Computed values

When Ar trapped at a vacancy of Al in Al3Sc in Pm-3m is calculated with r2SCAN (remark: not checked against measurements; the small cell strains the interstitial, raising its energy), the log10 of the vacancy concentration per host atom required to trap 50% of the Ar at 100 °C is -49.6, the log10 of the vacancy concentration per host atom required to trap 50% of the Ar at 400 °C is -27.4 and the log10 of the vacancy concentration per host atom required to trap 50% of the Ar at 800 °C is -17.1.
We ran r2SCAN+rVV10 on rescaled r2SCAN geometries on Ar trapped at a vacancy of N in titanium nitride (TiN) in Fm-3m, #225 (remark: not checked against measurements; the small cell strains the interstitial, raising its energy) and found that its log10 of the vacancy concentration per host atom required to trap 50% of the Ar at 100 °C is -90.1, its log10 of the vacancy concentration per host atom required to trap 50% of the Ar at 400 °C is -49.5 and its log10 of the vacancy concentration per host atom required to trap 50% of the Ar at 800 °C is -30.7.
When Ar trapped at a vacancy in rhodium (Rh) in Fm-3m, #225 is calculated with r2SCAN+rVV10 on rescaled r2SCAN geometries (remark: not checked against measurements; the small cell strains the interstitial, raising its energy), the log10 of the vacancy concentration per host atom required to trap 50% of the Ar at 100 °C is -101.0, the log10 of the vacancy concentration per host atom required to trap 50% of the Ar at 400 °C is -56.3 and the log10 of the vacancy concentration per host atom required to trap 50% of the Ar at 800 °C is -35.6.